With DFT-LDA, we obtain for SrCd2Br6 in C2/m a volume of 30.8 Å³ per atom. With HSE, we obtain for tetragonal La3Pt2O7 in I4/mmm (remark: doubtful: it includes the strain energy of another functional's geometry) an E_form of -1.99 eV/atom. Calculations on trigonal MgCd2Zn3S6 in P3m1 (P3m1-ordered, unlike-pair fraction 21%) with r²SCAN yield a hole conductivity effective mass (directional harmonic mean) of 0.648 mₑ and a relative energy vs. the P3m1 ordering with 14% heteroatomic pairs of 0.774 meV atom⁻¹. Calculations on tetragonal Ga2Al2NAs3 in P-4m2 ((001) plane strained biaxially by +1.5%) with N12-SX yield an onset of the high-absorption region (α ≥ 10/μm) of 2.226 eV, a spectral reflectance at 589 nm of 30.86 %, a real refractive index (589 nm) of 3.476, an imaginary part of the refractive index at 589 nm of 0.273, a real refractive index (193 nm) of 2.071 and an imaginary part of the refractive index at 193 nm of 2.979. Calculations on trigonal PtTeSe in P-3m1 with rVV10 yield an incompressibility of 55 GPa. Calculations on La2RuScSe6 in Fm-3m (at 1 GPa) with HSEsol (remark: doubtful) yield a magnetic moment per atom of 0.10 μB per atom. With rev-vdW-DF2, we obtain for trigonal WSSe in P3m1 ((0001) plane strained biaxially by +0.75%) an effective mass of electrons of 0.43 mₑ. With HSE, we obtain for tetragonal Na2SiMoN4 in I-4 a computed E_gap of 3.50 eV. Calculations on tetragonal Fe3CoPd2Ni6 in P4mm ((110) plane strained biaxially by +0.5%) with r²SCAN yield a DOS within ~0.4 eV of EF of 0.617 states/eV per atom, a spin polarization near the Fermi level of -48.19 %, a max. atomic spin moment ms of 3.305 μB, an energy relative to the unstrained structure of 0.727 meV atom⁻¹ and an average in-plane stress (tensile positive) of 1.907 GPa. Calculations on trigonal KYNiCl6 in P312 with PET-OMat-S (machine-learned potential) yield a volume of 29.3 Å³ per atom. With r²SCAN, we obtain for double perovskite Ba2MgWO6 in Fm-3m a ΘD (elastic) of 472.2 K. With DFT-LDA, we obtain for Ti2AlN MAX phase (uniaxial ε_[0001] = +1.6%, ε⊥ = 0) a DOS within ~0.2 eV of EF of 0.470 states/eV per atom. With LAK, we obtain for trigonal CoBi2O6 in P-31m a magnetic moment per atom of 0.34 μB per atom. Calculations on AgCuHgSnTe4 in I-4 with GGA-PBEsol yield a volume of 31.1 Å³ per atom. With MACE-MPA-0 (machine-learned potential), we obtain for orthorhombic Hg2Cd3Se4Te in Imm2 ((100)-plane biaxial strain: +2%, cell clamped out of plane) an energy relative to the unstrained structure of 6.638 meV atom⁻¹ and an average in-plane stress (tensile positive) of 1.616 GPa. With GGA-PBEsol, we obtain for monoclinic Rh2Co in C2/m (under uniaxial strain of -0.75% in the [010] direction) a volume of 12.6 Å³ per atom.